DFT results

Crystal & Symmetry & Case & Theory & Density of electronic states g(E) within roughly 0.4 eV on either side of the Fermi level [states/eV per atom] \\
\hline
Ca$_5$Ag$_2$Al & Fmmm, No. 69 & Sn$_{Al}$ defect, 1 of 4 replaced & HSE06 & 0.541 \\
SnGe$_3$Te$_4$ & Amm2, No. 38 & - & revTPSS & 0.258 \\